1. As for Si in the film (site 2, with 1 Ge and 3 Si as neighbours) at a contact of amorphous Ti0.50(Si,Ge)0.50 on Si0.5Ge0.5, sample 7: PET-MAD (a learned potential, unrelaxed) segregation energy from the bulk -0.342 eV
2. In for Si in plane 3 (site 4, with 1 Ti and 4 Si as neighbours) at a contact of amorphous Ti0.50Si0.50 on Si, sample 9: HSE06 + SOC segregation energy from the bulk -1.79 eV, shift of the electron barrier 0.374 eV